Simulation summary

When an m-ZrO2 (010) slab in vacuum (P21/c, 3 cation layers) (nothing adsorbed on either face) is calculated with one-shot HSE06 on r²SCAN+rVV10 orbitals and geometries (remark: not checked against measurements; it may have no barrier to the lower form; only metastable), the surface energy (mean of both faces) is 1.93 J/m2 and the energy relative to the bulk monoclinic (P21/c) phase is 1074.2 meV per cation.
When an m-HfO2 (111) slab in vacuum (P21/c, 5 cation layers) (O → NH substitution, 4 per 49 Å² on each side) is calculated with r²SCAN on r²SCAN+rVV10 geometries (remark: not checked against measurements), the surface energy (mean of both faces, relative to the crystal and free NH3 and H2O at 0 K) is 2.94 J/m2, the energy relative to the bulk monoclinic (P21/c) phase and free NH3 and H2O at 0 K is 891.2 meV per cation and the energy change from the bare film (per O replaced by NH, taking up NH3 and giving off H2O, negative if favorable) is 1.100 eV.